{"formula": "Ag4 Au4 Cu1", "sg": "No. 139", "xc": "DFT-r2SCAN", "imaginary part of the interband dielectric function at 3 eV": 5.1, "imaginary part of the interband dielectric function at 5 eV": 4.5}
{"formula": "Ca1 In3 La2", "sg": "No. 164", "xc": "DFT-r2SCAN", "imaginary part of the interband dielectric function at 3 eV": 7.6, "imaginary part of the interband dielectric function at 5 eV": 5.3}
{"formula": "Se4 Ta1 W1", "sg": "No. 187", "xc": "r2SCAN+rVV10", "imaginary part of the interband dielectric function at 0.5 eV": 3.1, "imaginary part of the interband dielectric function at 0.75 eV": 0.48, "imaginary part of the interband dielectric function at 1 eV": 0.72, "imaginary part of the interband dielectric function at 1.25 eV": 2.6, "imaginary part of the interband dielectric function at 1.5 eV": 4.4, "imaginary part of the interband dielectric function at 2 eV": 3.9}
{"formula": "MoSi2-type Hf₂Cu", "xc": "DFT-r2SCAN", "imaginary part of the interband dielectric function at 3 eV": 19, "imaginary part of the interband dielectric function at 5 eV": 9.5}